Simulation summary

formula	symmetry	system	method	bond distance r_In–O (bond with the largest elongation, shear strain 17.5%) [angstrom]	bond distance r_In–O (bond with the largest elongation, shear strain 21%) [angstrom]	bond distance r_In–O (bond with the largest elongation, shear strain 22.8%) [angstrom]	bond distance r_In–O (bond with the largest elongation, shear strain 24.5%) [angstrom]	bond distance r_In–O (bond with the largest elongation, shear strain 28%) [angstrom]
In₂O₃	Ia3̄	cubic bixbyite under relaxed (011)[100] shear	r2SCAN meta-GGA	2.525	2.670	2.776	2.900	3.216